First-principles data

| Crystal | Space group | Theory | Result |
|---|---|---|---|
| iridium tungsten selenide (IrWSe₅) | P-1 | r2SCAN+rVV10 | density 8.55 g/cm³; energy above competing phases 60 meV/atom; cohesive energy 4.61 eV/atom; states at Fermi level 0.19 per eV per atom |
| zinc titanium oxide (Zn₂Ti₂O₅) | C2/m | r2SCAN+U | density 4.20 g/cm³; energy above competing phases 100 meV/atom |